Simulation summary

low quartz (silicon(IV) oxide), vacancy–hydrogen defect pair (V_O–H_i), charge 0, spin 1/2, about C1 symmetry, nucleus: O with 2 Si at 1.61 Å, 2.94 Å from the atom with the most spin
functional: r2SCAN on HSE06 geometries
remark: this charge is never the stable one; in a test radical the isotropic part was over 25% off the all-electron value
isotropic ¹⁷O hyperfine coupling a: -65.3 MHz
axial ¹⁷O hyperfine coupling b (A∥ = a + 2b): -7.53 MHz